DFT results

| Crystal | Symmetry | System | Theory | Remark | Result |
|---|---|---|---|---|---|
| the reaction CH3CH* + O* → CH2CH* + OH* on Ru(10-11) | - | - | harmonic transition-state theory on optB88-vdW//rev-vdW-DF2 | the same calculation in rev-vdW-DF2 missed its lab check on barriers | 200 °C forward rate constant per site at unit coverages, log10(k/s⁻¹) -0.2; 300 °C forward rate constant per site at unit coverages, log10(k/s⁻¹) 2.0; 400 °C forward rate constant per site at unit coverages, log10(k/s⁻¹) 3.6; log10 of the reverse rate constant in s⁻¹ at 300 °C, per site at unit coverages 5.3 |
| amorphous InGaZnO4 of low density (4.75 g/cm³) | - | O atom (bonded to 3 In; 3.27 Å from the defect) at an O vacancy holding two H (charge 0; as two H on metals; the missing O was bonded to 2 In and 1 Zn; nearest metals In at 2.1 Å, In at 2.5 Å, Zn at 2.5 Å, Zn at 2.6 Å and Zn at 3.7 Å) | r2SCAN | such values missed their lab check; a learned potential made the glass | ¹⁷O C_Q 5.31 MHz; electric field gradient asymmetry parameter 0.28 |
| MoCl5 adsorbed on hydroxylated monoclinic HfO2(-111), with 2.3 terminal OH, 2.3 bridging OH and 2.3 H2O per nm² | - | coverage 0.76 per nm², intact | ωB97M-V//r2SCAN+rVV10 | not checked against measurements; partly dissociated, with a bond stretched by over 18%; a bond of the surface opens | adsorption energy E_ads (negative = exothermic) -3.37 eV |
| otherwise hydrogen-terminated Si(110) surface | - | reaction Ge2H6(g) → GeH3* + GeH3* (dissociative adsorption) at two bonded surface atoms (bare Si and bare Si), 1.25 nm² simulation cell | HSE06-D3(BJ)//r2SCAN+rVV10 with a CCSD(T) cluster correction | not checked against measurements; other bonds change too; the product isn't quite the equation's | reaction energy from separated reactants to product -1.22 eV |
| second intermediate in the aqueous cleavage of the Si-O bond of Si(OH)3-OGa(OH)2(H2O) (a cluster model of a silicate of Ga) by HF2⁻ | - | 3 further explicit waters, etchant at 1 mol/L, associative path; at this point: adduct | ωB97M-V/SMD//B3LYP-D4 | - | WBI(Si–O_leaving) 0.46; central Si atomic charge (IAO) 1.92 e; intrinsic atomic orbital (IAO) charge of the departing oxygen -0.84 e; Wiberg bond index (WBI) for the new Si-F bond 0.50 |
| dissociation of adsorbed SiF3I into SiF2I* and F* on Si-terminated t-MoSi2(112) (tetragonal) | - | - | harmonic transition-state theory on RPBE//rev-vdW-DF2 | only an estimate, as no saddle converged | log10 of the reverse rate constant in s⁻¹ at 300 °C, per site at unit coverages -5.3; reactive sticking coefficient at 300 °C (log10) -14.2 |
| cyclo[C(CHCH3)CHCHCHCH] adsorbed on Si-terminated CoSi2(111) precovered with 16.1 Si per nm² | - | periodic surface cell of 1.49 square nanometres | rev-vdW-DF2 | this method missed its lab check on clean surfaces | E_ads (negative if bound) -2.03 eV |
| 4H-SiC | - | Zr dopant on a Si site, 4H, Si k site, neutral defect, directionally averaged | HSE06 (partly with r2SCAN force constants) + T-matrix and Boltzmann transport | the same calculation in r2SCAN missed its lab check; rough, as it's largely extrapolated to long waves; from a small supercell, whose images affect the defect strongly | lattice thermal conductivity at 300 K for a defect concentration of 1 × 10²¹ cm⁻³ 61.9 W/mK |
| gaseous Cu(O2CH)2 | - | name: bis(formato)copper | ωB97M-V//ωB97X-D3(BJ) | spin-contaminated | cation relaxation energy (E_relaxed − E_neutral geometry) -0.53 eV |
| regular Al-O bond near the interface of amorphous Al2O3 on β-Ga2O3(-201) | - | 1.7 Å into the amorphous Al2O3 from interface 1, total charge 0, reaction: among the atoms of Al-O + H2, a step that breaks Al-O and forms Al-H | r2SCAN+rVV10 | one path at one site in one model; an end point may not be fully relaxed; the path dips below its start; not checked against measurements | reaction energy, ΔE -0.16 eV |
| amorphous In-Zn oxide (In:Zn = 1:2) | - | O atom (bonded to 1 In and 3 Zn; 2.91 Å from the defect) at an O vacancy holding one H (charge +1; as H on metal; the missing O was bonded to 2 In and 2 Zn; nearest metals Zn at 1.9 Å, In at 2.1 Å, In at 2.3 Å, Zn at 2.9 Å and Zn at 3.5 Å) | HSE06 on r2SCAN geometries | such values missed their lab check; a learned potential made the glass | ¹⁷O C_Q 2.45 MHz |
| Al2Zn2Ca | I4/mmm, No. 139 | - | RPBE | not checked against measurements | square of the intraband plasma energy along the a axis 40.1 eV²; (ħω_p,c)² 32.5 eV² |
| amorphous mixed oxide of indium, gallium and zinc in the atomic proportions 10:1:1 | - | In atom (with a share of the trapped electrons; neighbours O at 2.05, 2.10, 2.16 and 2.28 Å; nearest metal In at 2.77 Å; 5.5 Å from the defect) at interstitial H (charge -1; as a hydroxyl; nearest metals In at 2.5 Å, In at 2.6 Å, In at 2.8 Å, In at 2.8 Å and Zn at 3.4 Å) | HSE06 on r2SCAN geometries | such values missed their lab check, which had only other elements; a learned potential made the glass; it may ionize in a larger cell; metals trap two of the electrons, and in HSE06 such forms are almost never as stable as charge +1 | nuclear quadrupole interaction constant C_Q(¹¹⁵In) -156 MHz; electric field gradient asymmetry parameter 0.28 |
| the reaction CO* → C* + O* on Al-terminated RuAl(100) | - | - | r2SCAN+rVV10//rev-vdW-DF2 | the same calculation in rev-vdW-DF2 missed its lab check | forward barrier Ea,fwd, referenced to the adsorbed reactant 0.87 eV; transition-state energy relative to the gas-phase reactant 0.01 eV |
| OH⁻-induced splitting of Ti(OH)3-OTi(OH)3 (TiO2 model cluster) at its Ti–O bond under aqueous conditions | - | hydrolysis reaction, 3 additional explicit waters, etchant concentration 1 mol/L | r2SCAN-D4/SMD//B3LYP-D4 | this method missed its lab check; the change with temperature is unreliable; the metal has fewer neighbors than in many solids, so may react far more easily than its film; the metal may hold too few waters; ωB97M-V's barriers on metals are below measured ones; forms with a further bridge, which can be much lower, were left out | log₁₀(k_TST/s⁻¹) per bond (80 °C, [etchant] = 1 M) 7.4 |
| amorphous Al2O3 with 7.2 OH per nm² | - | reaction [C2H5O]* + Mo(CO)6 → [C2H5O]Mo(CO)5* + CO at a full inhibitor layer of ethanol (bound by EtOH + OH* → C2H5O* + H2O; 5.4 per nm²), 1.11 nm² cell | HSE06-D3(BJ)//r2SCAN+rVV10 | not checked against measurements; one patch of a glass that a learned potential made; the slab has a lower form | ETS − E(separated reactants) 1.18 eV; activation barrier relative to the adsorbed state 1.78 eV; reaction energy from the separated reactants to the adsorbed products 1.16 eV; energy of the separated products relative to the separated reactants 1.19 eV |
| a-Si3N4 with 4.3 NH2/nm² and 4.3 NH/nm² | - | full inhibitor layer of isopropanol (bound by iPrOH → C3H7O* + H*, opening a bond of the surface), inhibitor coverage 1.7 nm⁻² (molecules), 1.16 nm² cell | r2SCAN+rVV10 | one more molecule would fit; one patch of a glass that a learned potential made; sensitive to the site; the slab has a lower form; this layer may not form | ⟨d(O–Si)⟩ for bonds to the surface 1.65 Å; average Bader partial charge of the largest surface-bound fragment of a molecule -0.85 e; change in the cell's dipole moment from the uninhibited surface (positive if its positive end points outward) 0.08 e Å |
| amorphous gallium-zinc oxide (2:1 Ga:Zn) | - | O atom (bonded to 2 Ga and 1 Zn; 3.21 Å from the defect) at interstitial H (charge -1; as H on metal; nearest metals Zn at 1.6 Å, Zn at 1.7 Å, Zn at 2.4 Å, Zn at 2.8 Å and Ga at 3.5 Å) | r2SCAN | such values missed their lab check; a learned potential made the glass; usually not the lowest form at this charge; includes a lasting rearrangement of the glass | ¹⁷O C_Q 5.41 MHz; electric field gradient asymmetry parameter 0.59 |
| zinc-blende InAs | F-43m, No. 216 | B dopant on an In site, neutral defects at 1e20 cm⁻³ | HSE06 (partly with r2SCAN force constants) + T-matrix and Boltzmann transport | the same calculation in r2SCAN missed its lab check | mean phonon scattering rate at 0.5 THz due solely to defect-induced IFC changes 0.061 ns⁻¹; mean phonon scattering rate at 1 THz due solely to defect-induced IFC changes 1.8 ns⁻¹; mean phonon scattering rate at 1.5 THz due solely to defect-induced IFC changes 23 ns⁻¹; mean phonon scattering rate at 2 THz due solely to defect-induced IFC changes 68 ns⁻¹ |
| Ce-doped m-HfO2 (P21/c, 6.25% of cation sites) with layer-by-layer dopant filling of adjacent cation planes normal to the polar phase's c axis | - | fully relaxed Hf30Ce2O64 supercell | HSE06 on r2SCAN+rVV10 geometries | not checked against measurements | ΔE_HOMO relative to the polar Pca2_1 phase, aligned at the anions 0.01 eV; conduction-band offset relative to the polar Pca21 phase (anion-aligned) -0.02 eV |
| methylated amorphous SiO2 (a model of SiOCH), with 2.8 Si-CH3 and 1.4 OH per nm² | - | (2,4-dimethylpentadienyl)(ethylcyclopentadienyl)ruthenium adsorbed on a full inhibitor layer of acetic acid (bound by AcOH + OH* → C2H3O2* + H2O; 0.7 per nm²), 1.45 nm² cell, gas at 10 Pa | transition-state theory on r2SCAN+rVV10 | not checked against measurements; one patch of a glass that a learned potential made; the slab may have a lower form; with estimated vibrations | log10(θ) at adsorption-desorption equilibrium for the intact molecule, 250 °C, reactions ignored -9.4 |
| gas-phase reaction SiH3(SH) → SiH2 + H2S | - | - | r2SCAN-D4//PBE0-D3(BJ) | not checked against measurements | molar enthalpy of reaction, Δ_rH_m, at 298 K 296.3 kJ mol⁻¹ |
| hcp Co | - | C(i) migration, path: the lowest for long-range travel within one plane | PBEsol | - | Em 1.45 eV |
| WSi2 | I4/mmm, No. 139 | C11b phase, (001) equibiaxial tensile strain, relaxed along the plane normal | PBEsol | not checked against measurements; in r2SCAN an instability sets in before the peak | first-peak true stress of the perfect crystal in biaxial tension 39.0 GPa; biaxial ε_eng at σ_peak 16 % |
| w-AlN | - | As dopant on a N site, charge state +1, 1 unpaired electron, free-carrier scattering neglected, directionally averaged | PBEsol (partly with r2SCAN force constants) + T-matrix and Boltzmann transport | the same calculation in r2SCAN missed its lab check on dopants that give free carriers; the defect's scattering is probably a little low; leaves out scattering by the defect's spin or reorientation; from a small supercell, whose images affect the defect strongly; sensitive to a small gap between the defect's levels | defect density threshold for 10% suppression of κph at T = 300 K 1.2e+18 per cm³; defect density threshold for 50% suppression of κph at T = 300 K 2.3e+19 per cm³ |
| an extra Ga atom in amorphous InGaZnO4 | - | charge +3, mean over cells | PBEsol on r2SCAN geometries | not checked against measurements; a learned potential made the glass | energy barrier to migrate 10 Å from the most stable site 2.62 eV |
| gas-phase reaction NbBr5 → NbBr4 + Br | - | - | a collision-limit estimate on PBE0-D3(BJ) with Lindemann falloff | not checked against measurements | lg(k_upper / s⁻¹) at 300 °C, 100 Pa of N2 -2.6 |
| Lu-substituted Al0.67Sc0.33N in the rocksalt structure (Lu cation-site fraction 2.08%) | - | fully relaxed Al31Sc16LuN48 supercell, one special quasi-random structure | HSE06 on r2SCAN+rVV10 geometries | this method missed its lab check | theoretical bandgap (counting any defect levels) 2.30 eV |
| gaseous Ge(OH)(dmamp) | - | name: (1-dimethylamino-2-methyl-2-propoxo)(hydroxo)germanium | r2SCAN-D4//ωB97X-D3(BJ) | not checked against measurements; the ion is at best metastable | vertical detachment energy of the rearranged negative ion 0.68 eV |
| CuAl2 | I4/mcm | Ga on Al's site | PBEsol on r2SCAN geometries | not checked against measurements | heat of solution of gallium (references: bulk Ga and bulk Al) 0.13 eV |
| F on O's site in amorphous In-Ga-Zn oxide (In:Ga:Zn = 1:4:1) | - | charge -1, as a fluoride ion, with two electrons trapped near it, with F bonded to Ga at 1.90 Å, In at 2.20 Å | r2SCAN | a learned potential made the glass; the ion has left its site, so it's more like an interstitial near a neutral vacancy | highest local vibrational mode frequency of the defect (harmonic, frozen host) 434 1/cm; Bader partial charge on that fluorine -0.79 e |
| metathesis reaction ScCl3 + Al(CH3)3 → Sc(CH3)Cl2 + Al(CH3)2Cl in the gas phase | - | - | PBE0-D3(BJ)//ωB97X-D3(BJ) | not checked against measurements | H(products) − H(reactants) at 298 K 44.4 kJ mol⁻¹ |